Simulation summary

PdP4 (P21/c, monoclinic) was studied in r2SCAN meta-GGA, where its theoretical band gap equals 0.00 eV.
Hg8Sm3 (R-3m, rhombohedral) was studied in r2SCAN+rVV10, for the best-conducting or the mean polarisation, where its energy of the lowest plasmon for the best-conducting or the mean polarisation equals 12.10 eV.
Al2Zn2S5 (C2, monoclinic) (temperature: 300, grain: 20) was studied in Boltzmann equation in PET-MAD, on a structure that the potential relaxed and DFT didn't, where its share of the lattice thermal conductivity that is tunnelling between modes at 300 K by the Boltzmann equation in a learned potential equals 1.02 %, its share of the heat-carrying phonons' scattering that is by four-phonon collisions at 300 K by the Boltzmann equation in a learned potential equals 5.3 %, its free path beyond which half of the heat is carried at 300 K by the Boltzmann equation in a learned potential equals 172.9 nm, its lattice thermal conductivity along a at 300 K by the Boltzmann equation in a learned potential equals 9.67 W/(m K), its lattice thermal conductivity along b at 300 K by the Boltzmann equation in a learned potential equals 7.92 W/(m K) and its lattice thermal conductivity along c at 300 K by the Boltzmann equation in a learned potential equals 9.26 W/(m K).
Within r2SCAN meta-GGA, Ag2BaTe2(111) surface (Pnma, orthorhombic) is found to have a surface energy of 0.44 J/m2.